DFT results

tetragonal PbTiO3 in P4mm, +2.4% shear strain between [100] and [001] by DFT-HSE06 -> theoretical energy gap 3.0 eV
B6 Hf2 Ti1 in P6/mmm, #191, constrained to the ScHf₂B₆ lattice by WC -> theoretical energy gap 0.0 eV